Computed values

Calculations on orthorhombic TiTa2MoAl8 (Imm2) with DFT-PBE (remark: doubtful: it includes the strain energy of another functional's geometry) yield a formation energy per atom of -0.25 eV per atom.
With DFT (r2SCAN), we obtain for CaMgHfGe2 (Cmmm) (remark: doubtful: it includes the strain energy of another functional's geometry) a formation energy per atom of -0.53 eV per atom.
With DFT (r2SCAN), we obtain for cubic Cs4Pb3GeBr12 (Im-3m) a formation energy per atom of -1.52 eV per atom.
With DFT (r2SCAN), we obtain for MnFe2Pt4Ni5 (Pmm2) (remark: doubtful: it includes the strain energy of another functional's geometry) a formation energy per atom of -0.27 eV per atom.
With PET-OMAD-S (machine-learned potential), we obtain for monoclinic ordered Ta0.5Nb0.5Bi (Cm) a formation energy per atom of 0.36 eV per atom.
Calculations on rhombohedral CdPtCl6 (R-3m) with rev-vdW-DF2 yield a formation energy per atom of -0.78 eV per atom.
Calculations on monoclinic CoPt4Ni3Si8 (Pm) with TPSS (remark: doubtful: it includes the strain energy of another functional's geometry) yield a formation energy per atom of -0.57 eV per atom.
Calculations on rhombohedral In6AlP5As2 (R3m) with PET-OMat-S (machine-learned potential) yield a formation energy per atom of -0.26 eV per atom.